Computed values

| Crystal | Space group | Theory | Result |
|---|---|---|---|
| TaU$_{2}$ | No. 191 | optB88-vdW | mean density of states in a window of roughly ±0.2 eV centred on E$_{F}$ 1.583 states/eV per atom; average Fermi velocity 2.098 10⁵ m/s |
| Mn$_{5}$Si$_{2}$Al | No. 139 | v2-sregTM | mean density of states in a window of roughly ±0.2 eV centred on E$_{F}$ 0.598 states/eV per atom; spin polarization around the Fermi energy -81.01 %; maximum local spin moment 1.314 Bohr magnetons |
| Al$_{5}$CuIrNb | No. 156 | LDA | mean density of states in a window of roughly ±0.2 eV centred on E$_{F}$ 0.464 states/eV per atom |
| V$_{2}$Sb | No. 139 | r2SCAN-L | mean density of states in a window of roughly ±0.2 eV centred on E$_{F}$ 1.006 states/eV per atom; average Fermi velocity 3.197 10⁵ m/s |